| Formula | Space group | Case | Functional | Remark | Result |
|---|---|---|---|---|---|
| hexagonal manganese nickel phosphide MnNiP | P-62m, No. 189 | -0.8% (0001) biaxial strain | PBE+rVV10L | - | magnetic moment 0.78 μ_B/atom |
| orthorhombic lanthanum aluminum tantalum oxide La2AlTaO7 | Cmmm, No. 65 | - | PBEsol | - | conduction-band effective mass 0.28 m₀ |
| triclinic calcium copper vanadium oxide CaCuV4O12 | P-1, No. 2 | +1.5% biaxial strain parallel to (001), zero out-of-plane strain | PBE | - | ⟨dNN⟩ 1.767 angstrom; minimum first-shell coordination distance d_min of O 1.635 angstrom; distance from O to its farthest first-shell neighbor 2.332 angstrom |
| monoclinic TaCu intermetallic | C2/m, No. 12 | -1.5% strain along [100], no Poisson relaxation | PBEsol | - | density of states within about 0.2 eV of the Fermi energy 0.740 states/eV per atom; strain energy per atom 2.594 meV/atom; axial stress under uniaxial loading (tensile positive) -3.764 GPa |
| hexagonal RuMoCN | P6_3mc, No. 186 | - | SevenNet-l3i5 (machine-learned potential) | - | formation energy 0.21 eV atom⁻¹ |
| hexagonal NiCu intermetallic | P-6m2, No. 187 | - | PW91 | - | calculated Eg 0.00 eV |
| GeSi9 | R3m | -1% uniaxial strain along [1-100] | PBE | - | harmonic mean of the directional hole effective masses 0.206 m₀; strain energy per atom 1.046 meV/atom; axial stress under uniaxial loading (tensile positive) -1.577 GPa |
| cubic InGe2TaO6 | Fm-3m, No. 225 | - | LDA | doubtful | harmonic mean of the directional hole effective masses 1.512 m₀ |
| ZrTi3O8 | C222 | +1.5% uniaxial strain along [010] | rigid-ion Morse (force field) | - | cell volume per atom 12.2 Å³/atom |
| cubic hafnium platinum silicide HfPtSi | F-43m, No. 216 | +3% strain along [001], no Poisson relaxation | GW (G₀W₀@PBE) | - | calculated minimum direct energy gap 2.048 eV |
| tetragonal barium silver selenide BaAg2Se2 | I4/mmm, No. 139 | -1% (001) biaxial strain | SevenNet-0 (machine-learned potential) | - | strain energy per atom 1.107 meV/atom; average in-plane stress (tensile positive) -0.707 GPa |
| monoclinic CSi11 | Cm, No. 8 | - | LDA | - | density of states within about 0.4 eV of the Fermi energy 0.066 states/eV per atom |